When MnFe2Sb2(PO4)6 in R-3 is calculated with r²SCAN+U, the Mn-site μ_spin magnitude (incl. SOC) is 4.43 μ_B, the Fe-site μ_spin magnitude (incl. SOC) is 4.04 μ_B and the net μ_spin (SOC) is 5.00 μB per formula unit.
When Sr5Pa3O12 in #189 is calculated with r2SCAN meta-GGA, the Pa-site μ_spin magnitude (incl. SOC) is 0.20 μ_B and the net μ_spin (SOC) is 0.85 μB per formula unit.
When MnAu3Zn in #11 is calculated with r2SCAN meta-GGA, the Mn-site μ_spin magnitude (incl. SOC) is 4.17 μ_B.
We ran r²SCAN+U on RbUBr5 in #15 and found that its U-site μ_spin magnitude (incl. SOC) is 1.82 μ_B.